Task: estimate the hybrid DFT (HSE06) result for orthorhombic RaAg2GeS4 in No. 23.
Answer: computed least direct gap 1.98 eV

Q: What does hybrid DFT (HSE06) give for rhombohedral BaCa3Se4 in No. 166?
A: The computed least direct gap is 3.45 eV.

Q: What does HSE06+D3 give for SO2 in Aea2?
A: The computed least direct gap is 5.03 eV, the density is 1.96 g/cm³ and the energy above competing phases is -21 meV/atom.
When SO2 (phase not stated) is measured, the density is 1.928 g/cm³ (82 K).

Q: What does hybrid DFT (HSE06) give for K2Cu3S2Cl in R-3m?
A: The computed least direct gap is 2.57 eV.

Task: estimate the hybrid DFT (HSE06) result for monoclinic Sr2InIrO6 in No. 12.
Answer: computed least direct gap 1.42 eV

Q: What does hybrid DFT (HSE06) give for Cs2ZnPb in Cmcm?
A: The computed least direct gap is 0.62 eV, the computed band gap with spin-orbit coupling is 0.58 eV, the density is 4.81 g/cm³ and the energy above competing phases is -4 meV/atom.

Task: estimate the hybrid DFT (HSE06) result for rhombohedral Co3RhO6 in No. 146.
Answer: computed least direct gap 2.83 eV and computed band gap with spin-orbit coupling 2.82 eV

Q: What does DFT (r2SCAN) give for monoclinic K2Ge2TaNbO10 in No. 7?
A: The computed least direct gap is 4.05 eV.

Task: estimate the r2SCANh result for LiNbWO6 in R3.
Answer: computed least direct gap 5.06 eV, computed band gap with spin-orbit coupling 4.97 eV, density 5.60 g/cm³ and energy above competing phases 82 meV/atom

Q: What does hybrid DFT (HSE06) give for monoclinic Ba2Al3BS8 in No. 6?
A: The computed least direct gap is 4.50 eV.

Q: What does hybrid DFT (HSE06) give for orthorhombic Sn5TeS4 in No. 36?
A: The computed least direct gap is 1.66 eV.

Q: What does hybrid DFT (HSE06) give for Cu2O in P6422?
A: The computed least direct gap is 0.60 eV.
Experiment gives Cu2O (Pn-3m) a band gap of 2.17 eV (300 K, direct).

Task: estimate the DFT (r2SCAN) result for tetragonal Na4Fe3NiAs4 in No. 111.
Answer: computed least direct gap 0.28 eV

Task: estimate the hybrid DFT (HSE06) result for orthorhombic Ba2GaNbN4 in No. 36.
Answer: computed least direct gap 3.20 eV and density 5.71 g/cm³

Q: What does PBE0 give for monoclinic CsEr2TaW2O12 in No. 15 (remark: 4f levels left out)?
A: The computed least direct gap is 6.59 eV.

Task: estimate the hybrid DFT (HSE06) result for cubic Au3TaTe4 in No. 215.
Answer: computed least direct gap 1.96 eV